Calculations on gaseous Hf(SH)⁻ (singlet, rearranged, anion of: (sulfanyl)hafnium) with ωB97X-D3(BJ) yield a Hf-S internuclear distance of 2.242 Å.
With ωB97X-D3(BJ), we obtain for gaseous Hf(SMe)4 (name: tetrakis(methanethiolato)hafnium) a centre-to-ligand Hf–S distance of 2.405 Å, a minimum bond angle θ(S–Hf–S) of 109 ° and a widest angle at hafnium between two Hf–S bonds of 111 °.